Calculated properties

Task: estimate the r2SCAN+rVV10 result for the band of the rock of CH3 bonded to O (6 modes per cell) at the reacting site before the step O-Hf(OMe)3* + H2O → O-Hf(OH)(OMe)2* + MeOH (earlier: Hf(OMe)4 monomer binds at O-H and loses OMe as MeOH) on α-cristobalite SiO2(101) with 4.9 single silanols per nm² (1.6 nm² cell) (remark: such values missed their lab check in r2SCAN+rVV10).
Answer: lowest harmonic frequency in the band 1172 cm⁻¹, ν̃_harm of the band's highest-wavenumber component 1185 cm⁻¹, harmonic IR band position for out-of-plane polarization 1184 cm⁻¹ and harmonic vibrational wavenumber for polarisation in the surface plane 1179 cm⁻¹